Relaxed structures from a DFT study of Pt on Si's site near the interface of pseudomorphic Si0.75Ge0.25 on Si(001)

They can include metastable forms and reference structures, such as a clean host or a free molecule. Learned potentials proposed many of the starting structures, and made any amorphous part.

A periodic cell (Ge30PtSi209, charge -1, net moment 1 μB), relaxed in HSE06:
240
Lattice="12.174 0 0 0 12.174 0 0 0 32.9198" pbc="T T T"
Si 7.917 0.597 0.682
Si 11.566 1.854 0.687
Si 3.04 3.029 0.707
Si 6.681 4.286 0.686
Ge 10.345 5.472 0.712
Si 1.832 6.681 0.705
Si 5.471 7.923 0.703
Ge 9.122 9.132 0.71
Ge 0.633 10.304 0.685
Si 4.273 11.562 0.708
Ge 0.018 0.023 2.081
Si 3.668 1.211 2.072
Ge 7.315 2.442 2.079
Si 10.974 3.63 2.103
Si 2.41 4.847 2.057
Si 6.109 6.108 2.052
Si 9.754 7.307 2.118
Si 1.234 8.474 2.104
Si 4.858 9.736 2.082
Si 8.473 10.977 2.082
Ge 4.253 5.492 3.438
Si 7.915 6.707 3.435
Si 1.875 0.603 3.456
Si 5.475 1.792 3.457
Si 9.171 3.025 3.474
Si 0.609 4.271 3.457
Si 11.586 7.889 3.473
Si 3.043 9.129 3.461
Si 6.671 10.349 3.453
Ge 10.31 11.565 3.489
Si 3.616 7.316 4.84
Si 7.297 8.515 4.783
Si 10.979 9.706 4.822
Si 2.472 10.968 4.817
Si 6.095 12.172 4.833
Si 9.729 1.238 4.89
Ge 1.224 2.425 4.859
Ge 4.876 3.619 4.877
Ge 8.54 4.874 4.852
Si 0.012 6.074 4.853
Si 7.896 0.633 6.216
Si 10.394 5.458 6.248
Si 1.828 6.678 6.224
Ge 5.486 7.879 6.205
Ge 9.137 9.08 6.194
Ge 0.625 10.363 6.219
Si 4.267 11.609 6.19
Si 11.554 1.809 6.258
Si 3.037 3.04 6.285
Si 6.717 4.243 6.264
Si 0.009 0.02 7.648
Si 3.661 1.21 7.613
Si 7.316 2.424 7.616
Si 10.987 3.634 7.616
Si 2.437 4.872 7.621
Si 6.089 6.043 7.623
Si 9.725 7.248 7.605
Si 1.214 8.496 7.581
Ge 4.889 9.786 7.597
Ge 8.549 10.974 7.618
Si 1.843 0.624 8.994
Si 5.484 1.829 8.969
Si 9.165 3.003 8.964
Si 0.622 4.259 8.998
Si 4.27 5.435 8.983
Si 7.918 6.641 8.966
Ge 11.551 7.918 8.993
Ge 3.012 9.148 8.998
Si 6.719 10.348 9.005
Si 10.387 11.568 9.035
Si 8.544 4.817 10.299
Ge 6.119 0.012 10.393
Si 9.746 1.209 10.378
Si 1.274 2.453 10.361
Si 4.883 3.621 10.356
Si 0.022 6.077 10.367
Ge 3.662 7.268 10.394
Ge 7.313 8.489 10.378
Si 10.957 9.752 10.425
Si 2.384 10.985 10.388
Si 6.758 4.204 11.657
Ge 10.329 5.503 11.733
Si 7.96 0.619 11.799
Ge 11.611 1.803 11.756
Si 3.066 3.079 11.757
Si 1.802 6.677 11.764
Si 5.504 7.813 11.798
Si 9.133 9.145 11.786
Si 0.614 10.334 11.785
Ge 4.226 11.559 11.799
Si 7.34 2.457 13.123
Si 2.573 4.945 13.119
Si 6.053 5.903 13.054
Si 1.239 8.507 13.134
Si 3.631 1.264 13.158
Ge 11.014 3.68 13.194
Si 9.658 7.314 13.151
Ge 4.863 9.65 13.205
Si 8.524 10.956 13.161
Si 0.022 12.134 13.173
Si 1.844 0.579 14.527
Si 9.115 3.087 14.535
Si 0.754 4.311 14.508
Pt 4.303 5.585 14.544
Si 7.817 6.65 14.496
Ge 11.533 7.933 14.51
Si 10.352 11.553 14.52
Ge 5.475 1.916 14.554
Si 3.011 9.027 14.603
Si 6.713 10.352 14.558
Si 6.072 0.001 15.913
Ge 9.722 1.228 15.909
Ge 1.26 2.447 15.915
Si 4.889 3.817 15.938
Si 8.497 4.889 15.91
Ge 0.027 6.077 15.943
Si 7.26 8.487 15.892
Si 10.927 9.763 15.925
Si 2.431 10.924 15.898
Si 3.561 7.21 16.034
Si 7.873 0.599 17.3
Si 11.569 1.85 17.303
Si 3.105 3.095 17.301
Si 6.711 4.272 17.316
Si 10.316 5.469 17.285
Si 5.434 7.913 17.286
Si 9.092 9.113 17.261
Si 0.592 10.365 17.277
Si 4.245 11.564 17.271
Si 1.783 6.746 17.415
Si 12.168 0.014 18.646
Si 3.657 1.229 18.638
Si 9.725 7.308 18.642
Si 4.861 9.75 18.649
Si 8.5 10.942 18.64
Si 7.305 2.433 18.664
Si 10.94 3.662 18.66
Si 2.425 4.878 18.685
Si 6.083 6.105 18.656
Si 1.165 8.577 18.708
Si 1.826 0.621 20.003
Si 5.473 1.829 20.015
Si 9.126 3.039 20.025
Si 0.593 4.266 20.025
Si 4.26 5.49 20.023
Si 7.904 6.708 20.015
Si 11.523 7.935 20.038
Si 3.034 9.153 20.02
Si 6.681 10.356 20.017
Si 10.333 11.566 19.997
Si 6.084 0.009 21.378
Si 9.735 1.212 21.375
Si 1.207 2.436 21.374
Si 4.865 3.658 21.374
Si 8.514 4.876 21.371
Si 12.16 6.099 21.376
Si 3.643 7.318 21.374
Si 7.294 8.532 21.377
Si 10.926 9.757 21.39
Si 2.43 10.975 21.378
Si 7.908 0.613 22.738
Si 11.56 1.822 22.735
Si 3.035 3.05 22.73
Si 6.691 4.265 22.733
Si 10.338 5.483 22.734
Si 1.816 6.705 22.731
Si 5.468 7.922 22.734
Si 9.109 9.145 22.748
Si 0.598 10.357 22.73
Si 4.256 11.577 22.737
Si 12.168 0.003 24.099
Si 3.646 1.228 24.094
Si 7.301 2.441 24.094
Si 10.95 3.654 24.09
Si 2.427 4.877 24.088
Si 6.08 6.093 24.091
Si 9.73 7.31 24.093
Si 1.208 8.531 24.09
Si 4.862 9.748 24.093
Si 8.508 10.967 24.108
Si 0.603 4.265 25.449
Si 4.254 5.482 25.447
Si 3.036 9.138 25.449
Si 1.822 0.615 25.454
Si 5.474 1.831 25.451
Si 9.127 3.046 25.453
Si 7.907 6.698 25.452
Si 11.558 7.918 25.451
Si 6.683 10.354 25.46
Si 10.342 11.57 25.459
Si 6.077 0.006 26.815
Si 9.735 1.223 26.818
Si 1.214 2.442 26.812
Si 4.865 3.657 26.808
Si 8.515 4.87 26.811
Si 12.168 6.091 26.81
Si 3.646 7.309 26.804
Si 7.301 8.524 26.811
Si 10.952 9.742 26.814
Si 2.432 10.963 26.811
Si 7.905 0.611 28.172
Si 11.564 1.833 28.175
Si 3.043 3.048 28.169
Si 6.689 4.26 28.171
Si 10.342 5.476 28.169
Si 1.824 6.7 28.166
Si 5.474 7.911 28.163
Si 9.126 9.133 28.172
Si 0.608 10.351 28.169
Si 4.254 11.57 28.175
Si 0.004 0.004 29.528
Si 3.649 1.224 29.534
Si 7.296 2.434 29.533
Si 10.954 3.656 29.538
Si 2.435 4.876 29.526
Si 6.076 6.085 29.526
Si 9.732 7.302 29.525
Si 1.22 8.526 29.527
Si 4.871 9.736 29.521
Si 8.519 10.961 29.531
Si 1.827 0.61 30.892
Si 5.473 1.827 30.9
Si 9.123 3.04 30.89
Si 0.616 4.266 30.889
Si 4.255 5.48 30.896
Si 7.901 6.696 30.881
Si 11.563 7.907 30.874
Si 3.054 9.124 30.886
Si 6.691 10.348 30.885
Si 10.351 11.573 30.883
Si 8.495 4.866 32.235
Si 0.021 6.098 32.242
Si 7.274 8.514 32.238
Si 10.954 9.734 32.215
Si 2.476 10.96 32.235
Si 9.744 1.218 32.256
Si 1.221 2.438 32.251
Si 4.857 3.654 32.261
Si 3.65 7.303 32.264
Si 6.088 12.17 32.254

A periodic cell (Ge30PtSi209, charge -1, net moment 3 μB), relaxed in HSE06:
240
Lattice="12.174 0 0 0 12.174 0 0 0 32.9198" pbc="T T T"
Si 7.914 0.599 0.685
Si 11.564 1.855 0.691
Si 3.037 3.032 0.71
Si 6.679 4.288 0.688
Ge 10.343 5.475 0.713
Si 1.83 6.684 0.708
Si 5.469 7.927 0.705
Ge 9.12 9.135 0.713
Ge 0.63 10.308 0.689
Si 4.27 11.565 0.713
Ge 0.013 0.026 2.088
Si 3.661 1.215 2.079
Ge 7.31 2.444 2.083
Si 10.97 3.633 2.105
Si 2.406 4.85 2.06
Si 6.106 6.11 2.054
Si 9.751 7.309 2.12
Si 1.232 8.478 2.109
Si 4.855 9.739 2.087
Si 8.47 10.98 2.088
Ge 4.249 5.497 3.441
Si 7.91 6.711 3.437
Si 1.867 0.61 3.467
Si 5.469 1.796 3.463
Si 9.165 3.031 3.477
Si 0.604 4.276 3.461
Si 11.582 7.892 3.477
Si 3.04 9.136 3.468
Si 6.667 10.354 3.461
Ge 10.305 11.569 3.499
Si 6.088 0.003 4.842
Si 3.61 7.32 4.845
Si 7.292 8.518 4.789
Si 10.973 9.706 4.829
Si 2.468 10.975 4.826
Si 9.72 1.248 4.896
Ge 1.212 2.434 4.872
Ge 4.87 3.625 4.882
Ge 8.533 4.88 4.857
Si 0.006 6.077 4.859
Si 7.887 0.646 6.224
Si 1.822 6.681 6.23
Ge 5.48 7.885 6.211
Ge 9.132 9.08 6.203
Ge 0.62 10.365 6.225
Si 4.261 11.618 6.205
Si 11.536 1.824 6.273
Si 3.03 3.05 6.293
Si 6.708 4.253 6.27
Si 10.385 5.464 6.255
Si -0.001 0.026 7.646
Si 3.658 1.225 7.627
Si 7.303 2.44 7.628
Si 10.963 3.649 7.641
Si 2.43 4.878 7.632
Si 6.079 6.051 7.633
Si 9.717 7.248 7.62
Si 1.209 8.497 7.589
Ge 4.88 9.788 7.607
Ge 8.542 10.981 7.614
Si 1.832 0.626 8.991
Si 5.475 1.861 8.991
Si 9.131 3.03 8.997
Si 0.614 4.266 9.008
Si 4.261 5.444 8.999
Si 7.904 6.647 8.981
Ge 11.549 7.916 9.004
Ge 3.007 9.138 9.014
Si 6.714 10.362 9.004
Si 10.378 11.576 9.032
Ge 6.115 0.03 10.386
Si 9.731 1.214 10.375
Si 1.256 2.449 10.359
Si 4.865 3.648 10.398
Si 8.487 4.838 10.354
Si 0.025 6.079 10.386
Ge 3.661 7.264 10.427
Ge 7.313 8.508 10.378
Si 10.954 9.762 10.419
Si 2.377 10.987 10.382
Ge 10.319 5.509 11.738
Si 7.95 0.634 11.798
Ge 11.592 1.8 11.751
Si 3.035 3.065 11.768
Si 6.689 4.27 11.761
Si 1.806 6.657 11.803
Si 5.51 7.858 11.81
Si 9.137 9.159 11.784
Si 0.611 10.337 11.779
Ge 4.22 11.579 11.778
Si 7.306 2.459 13.132
Si 9.702 7.339 13.149
Si 1.256 8.52 13.13
Si 3.61 1.252 13.155
Ge 10.949 3.66 13.187
Si 2.469 4.871 13.165
Si 6.08 6.053 13.177
Ge 4.879 9.701 13.191
Si 8.528 10.971 13.158
Si 0.012 12.133 13.168
Si 1.826 0.582 14.524
Ge 5.468 1.837 14.545
Si 9.079 3.074 14.541
Si 0.66 4.266 14.513
Pt 4.265 5.48 14.53
Si 7.9 6.696 14.519
Ge 11.565 7.947 14.512
Si 10.353 11.555 14.521
Si 3.025 9.097 14.571
Si 6.734 10.348 14.556
Ge 9.715 1.223 15.912
Ge 1.236 2.432 15.92
Si 4.864 3.707 15.912
Si 8.502 4.89 15.91
Ge 0.029 6.071 15.931
Si 3.666 7.274 15.898
Si 7.309 8.509 15.903
Si 10.945 9.771 15.926
Si 2.43 10.948 15.9
Si 6.086 12.143 15.924
Si 7.876 0.593 17.307
Si 11.56 1.832 17.311
Si 3.091 3.051 17.299
Si 6.688 4.264 17.277
Si 10.324 5.465 17.287
Si 1.875 6.713 17.305
Si 5.47 7.92 17.262
Si 9.124 9.127 17.274
Si 0.608 10.359 17.277
Si 4.251 11.553 17.273
Si 3.658 1.208 18.646
Si 7.302 2.441 18.649
Si 6.085 6.096 18.63
Si 9.738 7.304 18.64
Si 1.216 8.532 18.647
Si 4.87 9.737 18.642
Si -0.001 -0.001 18.652
Si 10.948 3.656 18.659
Si 2.447 4.87 18.65
Si 8.514 10.945 18.651
Si 1.829 0.606 20.008
Si 5.48 1.825 20.008
Si 9.127 3.037 20.016
Si 0.613 4.266 20.003
Si 4.269 5.483 20.007
Si 7.907 6.699 19.999
Si 11.563 7.916 20.003
Si 3.044 9.135 20.005
Si 6.689 10.348 20.012
Si 10.344 11.56 20.007
Si 6.091 0.003 21.371
Si 9.74 1.212 21.371
Si 1.218 2.437 21.363
Si 4.871 3.654 21.366
Si 8.518 4.872 21.363
Si 0 6.09 21.364
Si 3.651 7.307 21.365
Si 7.301 8.52 21.368
Si 10.952 9.736 21.369
Si 2.436 10.956 21.37
Si 7.915 0.607 22.732
Si 11.568 1.825 22.726
Si 3.043 3.047 22.724
Si 6.696 4.261 22.727
Si 10.347 5.479 22.722
Si 1.825 6.698 22.725
Si 5.475 7.914 22.728
Si 9.126 9.13 22.73
Si 0.607 10.346 22.727
Si 4.262 11.568 22.728
Si 0 0 24.088
Si 3.651 1.221 24.086
Si 7.306 2.435 24.088
Si 10.956 3.653 24.084
Si 2.433 4.871 24.085
Si 6.086 6.087 24.087
Si 9.738 7.303 24.086
Si 1.215 8.522 24.088
Si 4.869 9.741 24.087
Si 8.521 10.956 24.093
Si 1.826 0.612 25.447
Si 5.478 1.826 25.445
Si 9.131 3.043 25.448
Si 0.607 4.263 25.446
Si 4.259 5.478 25.445
Si 7.913 6.694 25.447
Si 11.563 7.913 25.448
Si 3.042 9.133 25.445
Si 6.694 10.347 25.45
Si 10.348 11.567 25.45
Si 6.084 0 26.808
Si 9.739 1.219 26.812
Si 1.217 2.438 26.808
Si 4.868 3.652 26.805
Si 8.519 4.866 26.808
Si 12.171 6.087 26.809
Si 3.651 7.306 26.803
Si 7.306 8.52 26.807
Si 10.957 9.74 26.809
Si 2.435 10.96 26.806
Si 7.909 0.609 28.168
Si 11.567 1.83 28.171
Si 3.045 3.046 28.167
Si 6.691 4.257 28.168
Si 10.344 5.474 28.168
Si 1.827 6.699 28.165
Si 5.478 7.91 28.161
Si 9.13 9.132 28.169
Si 0.611 10.35 28.166
Si 4.258 11.567 28.17
Si 0.005 0.002 29.526
Si 3.651 1.222 29.531
Si 7.298 2.431 29.531
Si 10.956 3.654 29.537
Si 2.437 4.874 29.526
Si 6.078 6.084 29.525
Si 9.733 7.301 29.524
Si 1.221 8.525 29.527
Si 4.872 9.735 29.52
Si 8.52 10.96 29.53
Si 1.828 0.61 30.892
Si 5.473 1.827 30.9
Si 9.123 3.039 30.89
Si 0.616 4.265 30.889
Si 4.255 5.48 30.896
Si 7.901 6.696 30.881
Si 11.564 7.908 30.875
Si 3.054 9.125 30.886
Si 6.691 10.349 30.886
Si 10.351 11.574 30.883
Si 8.493 4.866 32.235
Si 0.02 6.099 32.243
Si 7.274 8.515 32.24
Si 10.953 9.735 32.217
Si 2.475 10.961 32.237
Si 9.742 1.218 32.258
Si 1.22 2.438 32.253
Si 4.856 3.654 32.262
Si 3.65 7.304 32.265
Si 6.086 12.171 32.256

A periodic cell (Ge30PtSi209, charge -2), relaxed in HSE06:
240
Lattice="12.174 0 0 0 12.174 0 0 0 32.9198" pbc="T T T"
Si 7.914 0.599 0.682
Si 11.564 1.856 0.689
Si 3.038 3.032 0.708
Si 6.679 4.288 0.687
Ge 10.343 5.474 0.714
Si 1.83 6.683 0.707
Si 5.468 7.925 0.703
Ge 9.12 9.133 0.711
Ge 0.63 10.307 0.687
Si 4.27 11.565 0.707
Ge 0.014 0.026 2.084
Si 3.664 1.214 2.073
Ge 7.311 2.443 2.081
Si 10.971 3.631 2.106
Si 2.407 4.849 2.06
Si 6.105 6.109 2.053
Si 9.75 7.308 2.121
Si 1.23 8.476 2.107
Si 4.851 9.739 2.08
Si 8.469 10.979 2.083
Ge 4.249 5.496 3.441
Si 7.909 6.71 3.437
Si 1.872 0.607 3.458
Si 5.47 1.796 3.46
Si 9.165 3.027 3.478
Si 0.605 4.274 3.461
Si 11.581 7.893 3.476
Si 3.039 9.134 3.464
Si 6.662 10.355 3.451
Ge 10.305 11.567 3.493
Si 6.088 0.002 4.837
Si 3.609 7.32 4.844
Si 7.283 8.521 4.779
Si 10.973 9.709 4.827
Si 2.467 10.973 4.821
Si 9.72 1.24 4.894
Ge 1.22 2.428 4.862
Ge 4.87 3.623 4.882
Ge 8.533 4.876 4.856
Si 0.006 6.078 4.858
Si 7.886 0.638 6.224
Si 1.821 6.683 6.23
Ge 5.478 7.885 6.21
Ge 9.12 9.09 6.188
Ge 0.621 10.368 6.223
Si 4.261 11.616 6.197
Si 11.546 1.813 6.259
Si 3.03 3.046 6.291
Si 6.709 4.249 6.271
Si 10.384 5.464 6.252
Si 3.656 1.218 7.622
Si 7.304 2.431 7.625
Si 10.978 3.636 7.618
Si 2.429 4.878 7.627
Si 6.078 6.049 7.63
Si 9.699 7.259 7.596
Si 1.209 8.503 7.588
Ge 4.881 9.792 7.604
Ge 8.534 10.977 7.625
Si 0.004 0.025 7.652
Si 1.834 0.636 9.001
Si 5.473 1.843 8.986
Si 9.155 3.01 8.968
Si 0.611 4.264 8.999
Si 4.26 5.442 8.994
Si 7.904 6.647 8.975
Ge 11.522 7.934 8.973
Ge 3.009 9.151 9.013
Si 6.709 10.346 9.019
Si 10.377 11.575 9.035
Si 8.526 4.82 10.306
Si 12.154 6.095 10.335
Ge 6.11 0.017 10.4
Si 9.739 1.214 10.38
Si 1.276 2.467 10.373
Si 4.872 3.635 10.379
Ge 3.65 7.27 10.414
Ge 7.286 8.482 10.402
Si 10.944 9.76 10.424
Si 2.381 10.998 10.395
Si 6.749 4.217 11.68
Ge 10.316 5.507 11.731
Si 1.738 6.704 11.723
Si 7.958 0.619 11.802
Ge 11.602 1.816 11.755
Si 3.046 3.132 11.785
Si 5.492 7.776 11.841
Si 9.125 9.142 11.789
Si 0.602 10.35 11.783
Ge 4.219 11.576 11.816
Si 7.329 2.451 13.126
Si 2.52 5.04 13.103
Si 6.041 5.872 13.131
Si 1.233 8.525 13.123
Si 3.631 1.298 13.168
Ge 10.994 3.684 13.199
Si 9.665 7.318 13.157
Ge 4.855 9.649 13.21
Si 8.521 10.954 13.165
Si 0.019 12.149 13.174
Si 1.842 0.601 14.527
Si 9.104 3.081 14.534
Si 0.736 4.335 14.484
Pt 4.263 5.489 14.548
Si 7.836 6.633 14.493
Ge 11.54 7.941 14.506
Si 10.353 11.555 14.519
Ge 5.489 1.902 14.579
Si 2.997 9.04 14.605
Si 6.717 10.331 14.561
Ge 9.732 1.23 15.91
Ge 1.283 2.483 15.902
Si 8.51 4.879 15.921
Ge 0.029 6.084 15.942
Si 7.264 8.463 15.889
Si 10.929 9.765 15.924
Si 2.43 10.941 15.89
Si 6.083 12.153 15.912
Si 4.989 3.819 15.96
Si 3.544 7.179 15.953
Si 5.41 7.876 17.244
Si 7.886 0.586 17.301
Si 11.592 1.859 17.292
Si 3.155 3.104 17.278
Si 10.328 5.466 17.285
Si 9.094 9.103 17.257
Si 0.598 10.369 17.273
Si 4.251 11.555 17.269
Si 6.764 4.23 17.36
Si 1.803 6.753 17.39
Si 0.004 0.018 18.64
Si 3.665 1.23 18.626
Si 6.091 6.092 18.64
Si 9.732 7.303 18.641
Si 4.866 9.723 18.625
Si 8.51 10.931 18.639
Si 7.345 2.405 18.696
Si 10.956 3.659 18.66
Si 2.442 4.879 18.661
Si 1.174 8.572 18.697
Si 1.84 0.616 19.997
Si 5.482 1.818 20.012
Si 9.157 3.024 20.043
Si 0.616 4.264 20.012
Si 4.27 5.484 20.012
Si 7.905 6.704 20.006
Si 11.533 7.932 20.032
Si 3.042 9.146 20.009
Si 6.68 10.344 20.004
Si 10.344 11.562 19.993
Si 9.757 1.2 21.387
Si 1.219 2.433 21.367
Si 4.873 3.653 21.367
Si 8.522 4.872 21.365
Si 12.171 6.093 21.367
Si 3.65 7.312 21.365
Si 7.3 8.527 21.372
Si 10.936 9.752 21.385
Si 2.439 10.968 21.371
Si 6.089 12.171 21.372
Si 7.915 0.606 22.733
Si 11.58 1.815 22.739
Si 3.045 3.046 22.725
Si 6.698 4.261 22.727
Si 10.347 5.48 22.726
Si 1.825 6.7 22.726
Si 5.474 7.917 22.729
Si 9.115 9.143 22.742
Si 0.608 10.351 22.726
Si 4.262 11.57 22.734
Si 3.653 1.223 24.09
Si 7.307 2.436 24.088
Si 10.957 3.651 24.086
Si 2.433 4.872 24.084
Si 6.086 6.088 24.086
Si 9.737 7.307 24.087
Si 1.215 8.525 24.087
Si 4.868 9.742 24.091
Si 8.514 10.963 24.105
Si 0.008 12.169 24.101
Si 5.48 1.828 25.448
Si 9.132 3.042 25.448
Si 0.608 4.263 25.446
Si 4.26 5.479 25.444
Si 7.912 6.695 25.447
Si 11.563 7.915 25.448
Si 3.041 9.133 25.447
Si 1.832 0.61 25.455
Si 6.688 10.35 25.458
Si 10.349 11.567 25.455
Si 6.081 0.003 26.813
Si 9.74 1.22 26.814
Si 1.218 2.439 26.81
Si 4.869 3.654 26.805
Si 8.519 4.867 26.807
Si 12.172 6.088 26.808
Si 3.65 7.305 26.803
Si 7.305 8.52 26.809
Si 10.957 9.739 26.812
Si 2.438 10.958 26.812
Si 7.909 0.609 28.17
Si 11.567 1.832 28.172
Si 3.046 3.047 28.168
Si 6.692 4.258 28.168
Si 10.345 5.475 28.167
Si 1.826 6.698 28.165
Si 5.477 7.909 28.162
Si 9.13 9.131 28.17
Si 0.611 10.35 28.168
Si 4.258 11.567 28.175
Si 0.004 0.003 29.526
Si 3.651 1.223 29.533
Si 7.298 2.432 29.532
Si 10.956 3.655 29.537
Si 2.436 4.874 29.526
Si 6.078 6.083 29.525
Si 9.733 7.3 29.524
Si 1.221 8.524 29.527
Si 4.873 9.734 29.521
Si 8.521 10.959 29.53
Si 1.826 0.611 30.891
Si 5.473 1.828 30.9
Si 9.124 3.04 30.89
Si 0.616 4.266 30.889
Si 4.256 5.48 30.896
Si 7.902 6.695 30.88
Si 11.564 7.907 30.874
Si 3.054 9.124 30.886
Si 6.692 10.348 30.885
Si 10.351 11.574 30.883
Si 8.494 4.866 32.235
Si 0.019 6.098 32.243
Si 7.274 8.513 32.239
Si 10.953 9.734 32.216
Si 2.473 10.961 32.234
Si 9.743 1.219 32.256
Si 1.22 2.439 32.252
Si 4.856 3.654 32.261
Si 3.649 7.304 32.264
Si 6.087 12.17 32.253
